First-principles data

Crystal & Symmetry & Theory & Theoretical minimum direct band gap [eV] & Quasi-particle pole strength at the valence band top & QP weight at the CBM & Theoretical electronic band gap E$_g$ with SOC included [eV] & Theoretical direct band gap with SOC [eV] \\
\hline
barium lutetium oxide BaLu$_2$O$_4$ & Pnma, #62 & GW (G0W0@r2SCAN) & 5.42 & 0.77 & 0.84 & 5.27 & 5.27 \\